DFT-r2SCAN gives tetragonal Bi5 K3 O12 in I4mm a net spin moment of 0.00 μB/atom.

DFT-r2SCAN predicts that tetragonal Nb2 Sn1 Ti1 in P4_2/mmc has a net spin moment of 0.32 μB/atom.

r²SCAN+rVV10 gives Rb2USe4 in I4/mmm a net spin moment of 0.00 μB/atom.

DFT-r2SCAN gives LaAg3F12 in R3 a net spin moment of 0.00 μB/atom.